ZrS2, sheet, on the lattice of ZrSe2 by PBE => lowest zone-center optical phonon frequency (negative if imaginary) 126.7 cm-1